formula & system & method & remark & result \\
\hline
reaction MoH2(EtCp)2* + O* → MoH2(cyclo[C(CH2CH2)CHCHCHCH])(EtCp)* + OH* on Mo(110) & - & harmonic transition-state theory on optB88-vdW//rev-vdW-DF2 & the same calculation in rev-vdW-DF2 missed its lab check on barriers & log10 of the forward rate constant in s⁻¹ (200 °C, per site at unit coverages) -10.5; log10 of the forward rate constant in s⁻¹ (300 °C, per site at unit coverages) -6.5; log10 of the forward rate constant in s⁻¹ (400 °C, per site at unit coverages) -3.6; log10 of the backward rate constant in s⁻¹ (300 °C, per site at unit coverages) -0.1 \\
reaction Ru(C2H5)Cp(CO)2* → Ru(C2H4)Cp(CO)2* + H* on Ru(0001) precovered with 3.1 C2H5 per nm² & slab area 1.59 × 10⁻¹⁴ cm² per cell & harmonic transition-state theory on optB88-vdW//rev-vdW-DF2 & the same calculation in rev-vdW-DF2 missed its lab check on clean surfaces' barriers; the barrier may be too high, as the path starts above the reactants' lowest state; may be too fast, as any rise to the separated fragments isn't counted & log10 of the forward rate constant in s⁻¹ (200 °C) 3.4; log10 of the forward rate constant in s⁻¹ (300 °C) 5.1; log10 of the forward rate constant in s⁻¹ (400 °C) 6.3; log10 of the reaction probability per collision from the gas (300 °C, if the layer doesn't block it) 0.0 \\